Computed values

Formula; Symmetry; System; experiment; Functional; Result
strontium silver niobium oxide (Sr2AgNbO6); #14; -; -; DFT (r2SCAN); "D_calc 5.85 g/cm^3; E_coh 5.36 eV atom⁻¹; DOS(EF) 0.269 per eV per atom"
manganese iron oxide (MnFe4O8); #12; -; -; r²SCAN+U; "D_calc 4.79 g/cm^3; decomposition energy (negative if stable) 88 meV/atom"
K2MoO3S; #12; -; -; DFT (r2SCAN); "D_calc 2.95 g/cm^3; decomposition energy (negative if stable) -1 meV/atom; E_coh 4.68 eV atom⁻¹"
Pt-Be compound PtBe12; #139; -; density = 4.521 g/cm³ (X-ray density); DFT (PBE); "D_calc 4.59 g/cm^3; decomposition energy (negative if stable) 119 meV/atom; E_coh 3.96 eV atom⁻¹; DOS(EF) 0.13 per eV per atom"
Zr2FeP2; P-3m1; -; -; r²SCAN+rVV10; "D_calc 6.21 g/cm^3; decomposition energy (negative if stable) 72 meV/atom; E_coh 5.98 eV atom⁻¹; DOS(EF) 0.20 per eV per atom"
europium platinum silicide (EuPtSi3); #107; -; -; DFT (PBE); "D_calc 7.90 g/cm^3; decomposition energy (negative if stable) -35 meV/atom; E_coh 4.98 eV atom⁻¹; DOS(EF) 0.48 per eV per atom"
uranium iridium indium hydride (U3Ir3In3H2); #189; -; -; DFT (r2SCAN); "D_calc 13.69 g/cm^3; E_coh 5.01 eV atom⁻¹; DOS(EF) 0.694 per eV per atom"
Sc2MnOs; Fm-3m; -; -; DFT (r2SCAN); "D_calc 7.95 g/cm^3; E_coh 5.18 eV atom⁻¹; DOS(EF) 0.31 per eV per atom"
Cs2GdInO4; P21; -; -; DFT (r2SCAN); "D_calc 5.54 g/cm^3; decomposition energy (negative if stable) 43 meV/atom; E_coh 4.60 eV atom⁻¹"
Cs2KP; P63/mmc; -; -; r²SCAN+rVV10; "D_calc 3.44 g/cm^3; decomposition energy (negative if stable) -9 meV/atom; E_coh 1.87 eV atom⁻¹"
LiV2O5; Cmc21; -; -; r²SCAN+U; "D_calc 3.13 g/cm^3; decomposition energy (negative if stable) 50 meV/atom"
Y-Hg-Sn compound YHgSn2; #123; -; -; DFT (r2SCAN); "D_calc 8.81 g/cm^3; decomposition energy (negative if stable) 43 meV/atom; E_coh 3.21 eV atom⁻¹; DOS(EF) 0.47 per eV per atom"
GaTeCl; #58; -; GaTeCl (phase not stated): density = 4.17 g/cm³; r²SCAN+rVV10; "D_calc 4.49 g/cm^3; decomposition energy (negative if stable) -53 meV/atom; E_coh 3.16 eV atom⁻¹"
lithium cobalt beryllium boride (LiCo4Be2B); #139; -; -; DFT (r2SCAN); "D_calc 6.31 g/cm^3; E_coh 4.26 eV atom⁻¹; DOS(EF) 0.39 per eV per atom"
LiFeAlSi; F-43m; no spin; -; DFT (r2SCAN); "D_calc 4.27 g/cm^3; E_coh 3.72 eV atom⁻¹; DOS(EF) 0.854 per eV per atom"
Ba3Hf2GeO9; #164; -; -; DFT (r2SCAN); "D_calc 8.04 g/cm^3; decomposition energy (negative if stable) 31 meV/atom; E_coh 6.46 eV atom⁻¹"
Ce-Ni-Al compound CeNiAl; #189; -; -; DFT (PBE); "D_calc 6.71 g/cm^3; decomposition energy (negative if stable) -69 meV/atom; E_coh 4.75 eV atom⁻¹; DOS(EF) 0.82 per eV per atom"
hexagonal dilithium peroxide; #194; -; density = 2.31 g/cm³; DFT (PBE); "D_calc 2.29 g/cm^3; decomposition energy (negative if stable) -29 meV/atom; E_coh 3.77 eV atom⁻¹"
ordered Cs0.5Rb1.5O; #166; -; -; DFT (r2SCAN); "D_calc 3.50 g/cm^3; decomposition energy (negative if stable) 40 meV/atom; E_coh 2.47 eV atom⁻¹"
CaFe2SnO6; C2/c; -; -; DFT (r2SCAN); "D_calc 4.79 g/cm^3; E_coh 5.25 eV atom⁻¹"
cesium zinc iron fluoride (CsZnFeF6); #74; -; -; r²SCAN+U; D_calc 4.31 g/cm^3
zirconium osmium aluminum silicide (Zr3Os3AlSi2); #189; -; -; DFT (r2SCAN); "D_calc 10.58 g/cm^3; decomposition energy (negative if stable) -12 meV/atom; E_coh 6.87 eV atom⁻¹; DOS(EF) 0.29 per eV per atom"
Sc-Zr-In compound ScZrIn2; #123; -; -; DFT (r2SCAN); "D_calc 6.88 g/cm^3; decomposition energy (negative if stable) 2 meV/atom; E_coh 4.12 eV atom⁻¹; DOS(EF) 0.57 per eV per atom"
diantimony trisulfide; #11; -; Sb2S3 (Pnma): density = 4.562 g/cm³, cohesive energy = 3.12 eV per atom (heats of formation); r²SCAN+rVV10; "D_calc 4.36 g/cm^3; decomposition energy (negative if stable) 25 meV/atom; E_coh 3.26 eV atom⁻¹"
strontium lanthanum scandium oxide (SrLaScO4); #36; -; -; DFT (PBE); "D_calc 5.29 g/cm^3; decomposition energy (negative if stable) 29 meV/atom; E_coh 6.47 eV atom⁻¹"
Hf-Co compound HfCo5; #191; -; -; DFT (PBE); "D_calc 10.19 g/cm^3; decomposition energy (negative if stable) 80 meV/atom; E_coh 5.37 eV atom⁻¹; DOS(EF) 1.39 per eV per atom"
cesium actinium chloride (CsAcCl4); #123; -; -; DFT (PBE); "D_calc 3.95 g/cm^3; decomposition energy (negative if stable) 25 meV/atom; E_coh 4.06 eV atom⁻¹"
rubidium nickel gold sulfide (RbNiAuS2); #12; -; -; r²SCAN+rVV10; "D_calc 5.77 g/cm^3; decomposition energy (negative if stable) 37 meV/atom; E_coh 3.83 eV atom⁻¹"
calcium cadmium sulfide (CaCdS2); #123; -; -; DFT (r2SCAN); "D_calc 4.14 g/cm^3; decomposition energy (negative if stable) 65 meV/atom; E_coh 3.84 eV atom⁻¹"
monoclinic disilver carbonate; -; -; density = 6.077 g/cm³ (monoclinic, 293 K); optB86b-vdW; "D_calc 6.10 g/cm^3; decomposition energy (negative if stable) -54 meV/atom"
LaTeI; #62; -; -; r²SCAN+D4; D_calc 5.59 g/cm^3
elpasolite Cs2KAlF6; -; -; -; DFT (r2SCAN); "D_calc 4.25 g/cm^3; decomposition energy (negative if stable) -34 meV/atom; E_coh 4.57 eV atom⁻¹"